Simulation summary

Within r2SCAN+SOC, Si substituting for Al in Pt3Al [Pm-3m] (1 in 8) is found to have a density of electronic states g(E) within roughly 0.4 eV on either side of the Fermi level of 0.527 states/eV per atom.

Within DFT-PBEsol, a neutral H interstitial in LaAu10Ag2 [P-1] (26-atom cell) is found to have a density of electronic states g(E) within roughly 0.4 eV on either side of the Fermi level of 0.302 states/eV per atom.

Within MS-PBEl, a neutral Hf vacancy defect in Y₂HfP₃ [I4/mmm] (30-atom simulation cell) is found to have a density of electronic states g(E) within roughly 0.4 eV on either side of the Fermi level of 0.149 states/eV per atom.

Within hybrid DFT (HSE06), the neutral Ag self-interstitial in SrMg₃Ag₂ [P6/mmm] (36-atom simulation cell) is found to have a density of electronic states g(E) within roughly 0.4 eV on either side of the Fermi level of 0.434 states/eV per atom.

A Ge-on-Si substitution (next to 4 Mn and 1 Si) in MnFeSi₄ [P4/mmm] (site fraction 1/36) was studied in hybrid DFT (HSE06), where its density of electronic states g(E) within roughly 0.4 eV on either side of the Fermi level equals 0.119 states/eV per atom, its spin polarization P close to the Fermi level equals 38.23 %, its net spin magnetization integrated over the cell equals 7.96 μ_B and its maximum atom-resolved spin moment equals 1.318 μ_B.

A Zr-on-Hf substitution (site 1 of 2) in CaHf₃N₄ [P6₃/mmc] (Zr doping level: 16.7%) was studied in r2SCAN+SOC, where its density of electronic states g(E) within roughly 0.4 eV on either side of the Fermi level equals 0.224 states/eV per atom.

Within r2SCAN+SOC, an Ag-on-Pd substitution in Pd₂AuZn₃ [P4/mmm] (Ag doping level: 12.5%) is found to have a density of electronic states g(E) within roughly 0.4 eV on either side of the Fermi level of 0.304 states/eV per atom.

A N-on-O substitution (3-fold site) in BaV₃O₈ [R3̄] (site fraction 1/24) was studied in AM05, where its density of electronic states g(E) within roughly 0.4 eV on either side of the Fermi level equals 0.288 states/eV per atom, its spin polarization P close to the Fermi level equals 69.69 %, its net spin magnetization integrated over the cell equals 1.994 μ_B and its maximum atom-resolved spin moment equals 0.780 μ_B.

A neutral Pt vacancy defect (next to 10 Mo and 2 W) in WMo₈Pt₃ [P2/m] (24-atom simulation cell) was studied in DFT (r2SCAN), where its density of electronic states g(E) within roughly 0.4 eV on either side of the Fermi level equals 0.863 states/eV per atom.

Within HSE12s, Ta₄V₂Si₅ [C2/c] is found to have a density of electronic states g(E) within roughly 0.4 eV on either side of the Fermi level of 0.409 states/eV per atom.

A Cd-on-Hg substitution (9-fold site) in CsHg [P1̄] (site fraction 1/16) was studied in HISS, where its density of electronic states g(E) within roughly 0.4 eV on either side of the Fermi level equals 0.613 states/eV per atom.

Within DFT-PBEsol, Mg₄ScZn₅ [P4/mmm] (remark: doubtful) is found to have a density of electronic states g(E) within roughly 0.4 eV on either side of the Fermi level of 0.404 states/eV per atom.

Within DFT (r2SCAN), a Ga-on-Si substitution (next to 3 Mo, 5 Si and 2 W) in W₃MoGe₂Si₆ [C2/m] (site fraction 1/18) is found to have a density of electronic states g(E) within roughly 0.4 eV on either side of the Fermi level of 0.175 states/eV per atom.

A neutral Cr vacancy defect in Ta₂CrB₆ [P6/mmm] (36-atom simulation cell) was studied in hybrid DFT (HSE06), where its density of electronic states g(E) within roughly 0.4 eV on either side of the Fermi level equals 0.170 states/eV per atom and its spin polarization P close to the Fermi level equals -6.34 %.

Within hybrid DFT (HSE06), a neutral O vacancy defect (3-fold site) in BaCu₂O₃ [Cmmm] (36-atom simulation cell) is found to have a density of electronic states g(E) within roughly 0.4 eV on either side of the Fermi level of 0.168 states/eV per atom.

Neutral Mo on the vanadium site (8-fold site) in V₆Mo₅Ir [Immm] (24-atom simulation cell) was studied in DFT-PBEsol, where its density of electronic states g(E) within roughly 0.4 eV on either side of the Fermi level equals 0.585 states/eV per atom.